DFT results

At the r2SCAN level, β-Lu₂Si₂O₇ shows an elastic constant (C11) of 324 GPa, an elastic constant (C12) of 96.0 GPa, an elastic constant (C13) of 119 GPa, an elastic constant (C22) of 219 GPa, an elastic constant (C23) of 132 GPa and an elastic constant (C33) of 229 GPa.

At the r²SCAN+U level, MgNiSnO4 [Imma] shows an elastic constant (C44) of 96.8 GPa, an elastic constant (C55) of 80.7 GPa and an elastic constant (C66) of 49.6 GPa.

At the r2SCAN level, LiCe₂HO₃ [Immm] shows an elastic constant (C44) of 97.3 GPa and an elastic constant (C66) of 61.4 GPa.

According to r2SCAN, Y₃Ni₂Si₄ [C2/m] has an elastic constant (C44) of 68.5 GPa, an elastic constant (C55) of 73.8 GPa, an elastic constant (C66) of 67.4 GPa, an elastic constant (C15) of -20.0 GPa, an elastic constant (C25) of -9.6 GPa and an elastic constant (C35) of -24.6 GPa.

At the r2SCAN level, K₂Zr₂O₅ [Pnna] shows an elastic constant (C11) of 181 GPa, an elastic constant (C12) of 83.6 GPa, an elastic constant (C13) of 42.8 GPa, an elastic constant (C22) of 173 GPa, an elastic constant (C23) of 64.1 GPa and an elastic constant (C33) of 108 GPa.

At the r2SCAN level, Mg₂Zn₃ [Cmce] shows an elastic constant (C44) of 29.2 GPa, an elastic constant (C55) of 64.2 GPa and an elastic constant (C66) of 35.9 GPa.

At the r2SCAN level, LaSnF₇ [P2₁] shows an elastic constant (C46) of 2.5 GPa.

At the r²SCAN+rVV10 level, α-P₄S₄ [C2/c] shows an elastic constant (C44) of 13.8 GPa, an elastic constant (C55) of 11.4 GPa, an elastic constant (C66) of 7.6 GPa, an elastic constant (C15) of 2.0 GPa, an elastic constant (C25) of -2.2 GPa and an elastic constant (C35) of -2.4 GPa.

At the r²SCAN+rVV10 level, Sr5LaTe6 [C2/m] shows an elastic constant (C46) of 13.8 GPa.

According to r²SCAN+rVV10, C₁₅H₇FO₂ [P1̄] has an elastic constant (C24) of 1.3 GPa, an elastic constant (C25) of -1.6 GPa, an elastic constant (C26) of 3.7 GPa, an elastic constant (C34) of -8.2 GPa, an elastic constant (C35) of -8.5 GPa and an elastic constant (C36) of 3.2 GPa.

According to r2SCAN, Ba₃(PO₄)₂ [P2₁/c] has an elastic constant (C44) of 26.5 GPa, an elastic constant (C55) of 16.2 GPa, an elastic constant (C66) of 15.9 GPa, an elastic constant (C15) of 2.7 GPa, an elastic constant (C25) of 0.9 GPa and an elastic constant (C35) of -2.7 GPa.

At the r2SCAN level, CuGa2O4 [I41/amd] shows an elastic constant (C11) of 333 GPa, an elastic constant (C12) of 131 GPa, an elastic constant (C13) of 148 GPa, an elastic constant (C33) of 202 GPa, an elastic constant (C44) of 80.5 GPa and an elastic constant (C66) of 73.6 GPa.

At the r2SCAN level, CaCu₂O₄ [I4₁/a] shows an elastic constant (C11) of 188 GPa, an elastic constant (C12) of 72.0 GPa, an elastic constant (C13) of 92.3 GPa, an elastic constant (C33) of 361 GPa, an elastic constant (C44) of 63.6 GPa and an elastic constant (C66) of 43.1 GPa.

According to r2SCAN, Sc2FeZnC [P4/mmm] has an elastic constant (C11) of 255 GPa, an elastic constant (C12) of 28.4 GPa, an elastic constant (C13) of 41.7 GPa, an elastic constant (C33) of 284 GPa, an elastic constant (C44) of 67.1 GPa and an elastic constant (C66) of 47.1 GPa.

According to r2SCAN, Sr₃Pd₄Si₂ [C2/m] has an elastic constant (C11) of 90.3 GPa, an elastic constant (C12) of 51.2 GPa, an elastic constant (C13) of 43.8 GPa, an elastic constant (C22) of 127 GPa, an elastic constant (C23) of 64.4 GPa and an elastic constant (C33) of 98.9 GPa.

According to r2SCAN, Ca3Mg2Cu2P4 [P-3m1] has an elastic constant (C11) of 160 GPa, an elastic constant (C12) of 45.1 GPa, an elastic constant (C13) of 32.8 GPa, an elastic constant (C33) of 109 GPa, an elastic constant (C44) of 47.5 GPa and an elastic constant (C14) of 1.1 GPa.

According to r²SCAN+U, Cu₃MnO₆ [Cmmm] has an elastic constant (C11) of 246 GPa, an elastic constant (C12) of 124 GPa, an elastic constant (C13) of 124 GPa, an elastic constant (C22) of 376 GPa, an elastic constant (C23) of 128 GPa and an elastic constant (C33) of 307 GPa.

At the r2SCAN level, Mg3Au2Zn [Cmmm] shows an elastic constant (C44) of 61.0 GPa, an elastic constant (C55) of 60.8 GPa and an elastic constant (C66) of 11.2 GPa.

According to r2SCAN, NbAuZn₂ [P4/mmm] has an elastic constant (C11) of 228 GPa, an elastic constant (C12) of 99.7 GPa, an elastic constant (C13) of 126 GPa, an elastic constant (C33) of 170 GPa, an elastic constant (C44) of 83.5 GPa and an elastic constant (C66) of 29.7 GPa.

According to r2SCAN, Ti7Co6 [R-3m] has an elastic constant (C11) of 289 GPa, an elastic constant (C12) of 94.7 GPa, an elastic constant (C13) of 111 GPa, an elastic constant (C33) of 242 GPa, an elastic constant (C44) of 40.7 GPa and an elastic constant (C14) of -0.9 GPa.

At the r2SCAN level, ReTeS [F4̄3m] shows an elastic constant (C11) of 135 GPa, an elastic constant (C12) of 53.1 GPa and an elastic constant (C44) of 54.7 GPa.

At the r2SCAN level, ScIn₃S₆ [P2₁/m] shows an elastic constant (C46) of 5.5 GPa.

According to r2SCAN, Hf₄Rh₅Ir [C2/m] has an elastic constant (C11) of 309 GPa, an elastic constant (C12) of 161 GPa, an elastic constant (C13) of 146 GPa, an elastic constant (C22) of 301 GPa, an elastic constant (C23) of 183 GPa and an elastic constant (C33) of 324 GPa.

According to r2SCAN, Sc₅CoRu₄ [P4/mmm] has an elastic constant (C11) of 254 GPa, an elastic constant (C12) of 80.3 GPa, an elastic constant (C13) of 82.5 GPa, an elastic constant (C33) of 249 GPa, an elastic constant (C44) of 44.5 GPa and an elastic constant (C66) of 49.4 GPa.

According to r²SCAN+U, Mg₁₄CoFeO₁₆ [P4/mmm] has an elastic constant (C11) of 300 GPa, an elastic constant (C12) of 102 GPa, an elastic constant (C13) of 101 GPa, an elastic constant (C33) of 315 GPa, an elastic constant (C44) of 138 GPa and an elastic constant (C66) of 139 GPa.

At the r²SCAN+rVV10 level, Ag₂TeS₃ [Cmc2₁] (remark: elastically unstable) shows an elastic constant (C11) of 41.8 GPa, an elastic constant (C12) of 30.7 GPa, an elastic constant (C13) of 16.7 GPa, an elastic constant (C22) of 65.9 GPa, an elastic constant (C23) of 31.9 GPa and an elastic constant (C33) of 43.2 GPa.

According to r2SCAN, CdZr₄(PO₄)₆ [R3̄] has an elastic constant (C11) of 193 GPa, an elastic constant (C12) of 93.7 GPa, an elastic constant (C13) of 74.5 GPa, an elastic constant (C33) of 128 GPa, an elastic constant (C44) of 45.9 GPa and an elastic constant (C14) of -7.4 GPa.

According to r²SCAN+rVV10, C6H4BCl3N2Se [C2/m] has an elastic constant (C46) of 0.3 GPa.

According to r2SCAN, BaBi7Ti6O24 [P1] has an elastic constant (C24) of -6.1 GPa, an elastic constant (C25) of -0.4 GPa, an elastic constant (C26) of 4.5 GPa, an elastic constant (C34) of -3.5 GPa, an elastic constant (C35) of 3.9 GPa and an elastic constant (C36) of 0.0 GPa.

At the r2SCAN level, LuBiO4 [C2/c] shows an elastic constant (C11) of 273 GPa, an elastic constant (C12) of 70.5 GPa, an elastic constant (C13) of 166 GPa, an elastic constant (C22) of 235 GPa, an elastic constant (C23) of 84.1 GPa and an elastic constant (C33) of 219 GPa.

At the r2SCAN level, PdZn3 [I4/mmm] shows an elastic constant (C11) of 154 GPa, an elastic constant (C12) of 124 GPa, an elastic constant (C13) of 120 GPa, an elastic constant (C33) of 154 GPa, an elastic constant (C44) of 67.4 GPa and an elastic constant (C66) of 72.4 GPa.

At the r²SCAN+rVV10 level, Ag(NH₃)Br [P2₁/m] shows an elastic constant (C11) of 29.7 GPa, an elastic constant (C12) of 13.8 GPa, an elastic constant (C13) of 19.5 GPa, an elastic constant (C22) of 28.4 GPa, an elastic constant (C23) of 10.9 GPa and an elastic constant (C33) of 32.2 GPa.